Computed values

At the vdW-DF-C09 level, the point defect Ir$_\text{W}^{0}$ (site 2 of 2) in IrRh$_{2}$W [Amm2] (32 atoms per supercell) shows a density of states within about 0.4 eV of the Fermi energy of 0.825 states/eV per atom. At the optPBE-vdW level, the point defect O$_\text{N}$ (next to 1 Al) in AlIn$_{3}$N$_{3}$P [P3m1] (1/12 substitution) shows a density of states within about 0.4 eV of the Fermi energy of 0.116 states/eV per atom. At the PBEsol level, Zr2Sn [Pnma] shows a density of states within about 0.4 eV of the Fermi energy of 0.867 states/eV per atom. At the r2SCAN level, the point defect Cl$_\text{B}$ (site 1 of 2) in AlB$_{8}$Ta$_{3}$ [P6/mmm] (x_Cl = 12.5%) (remark: doubtful: the average over energy may be far from the value at the Fermi level itself, and can even change the other way) shows a density of states within about 0.4 eV of the Fermi energy of 0.249 states/eV per atom. According to AM05, the point defect Hf$_\text{Ti}$ in Al$_{2}$CuPtTi$_{2}$ [P$\bar{6}$m2] (1/16 substitution) (remark: doubtful: the cells may differ in a second way, such as a distortion that only some of them made, so their differences needn't come from the stated change) has a density of states within about 0.4 eV of the Fermi energy of 0.730 states/eV per atom. According to HSE12s, B$_{2}$CY [Pbam] has a density of states within about 0.4 eV of the Fermi energy of 0.167 states/eV per atom. At the r2SCAN level, the point defect V$_\text{F}^{0}$ (2-fold site) in F$_{6}$KPdRb$_{2}$ [I4/m] (30 atoms per supercell) shows a density of states within about 0.4 eV of the Fermi energy of 0.217 states/eV per atom. At the PBEsol level, the point defect V$_\text{Ag}^{0}$ (site 6 of 7) in Ag$_{7}$Pt$_{5}$ [Pm] (36 atoms per supercell) shows a density of states within about 0.4 eV of the Fermi energy of 0.534 states/eV per atom. At the r²SCAN+SOC level, Au$_{2}$BaCa$_{2}$ [I4/mmm] shows a density of states within about 0.4 eV of the Fermi energy of 0.665 states/eV per atom. At the LDA level, AgFeIr$_{3}$Rh$_{11}$ [P4/mmm] shows a density of states within about 0.4 eV of the Fermi energy of 1.277 states/eV per atom, a DOS spin polarization near E$_{F}$ of -2.99 % and a largest on-site spin moment of 2.922 Bohr magnetons. At the HISS level, a neutral Ca vacancy (next to 2 Ca and 6 Mg) in Ca4Mg3 [R-3] (28-atom cell) shows a density of states within about 0.4 eV of the Fermi energy of 0.712 states/eV per atom. According to r²SCAN+SOC, tantalum niobium gallium nitride (Ta2NbGaN) [Cmc2_1] has a density of states within about 0.4 eV of the Fermi energy of 0.399 states/eV per atom. At the r²SCAN+D3(BJ)+SOC level, a neutral Nb vacancy (site 3 of 5) in Nb14WZn [P4/mmm] (32-atom cell) shows a density of states within about 0.4 eV of the Fermi energy of 1.001 states/eV per atom. According to r2SCAN, the point defect V$_\text{Sb}^{0}$ (4-fold site) in AgBaCuSb$_{2}$ [P4/nmm] (30 atoms per supercell) has a density of states within about 0.4 eV of the Fermi energy of 0.319 states/eV per atom. At the PBEsol level, the point defect H$_\text{i}^{0}$ in Co$_{7}$Ge$_{6}$Ti$_{4}$ [Im$\bar{3}$m] (34 atoms per supercell) (remark: doubtful: the average over energy may be far from the value at the Fermi level itself, and can even change the other way) shows a density of states within about 0.4 eV of the Fermi energy of 0.792 states/eV per atom. At the HISS level, Ti2ZnSb3 [P-4m2] shows a density of states within about 0.4 eV of the Fermi energy of 0.460 states/eV per atom.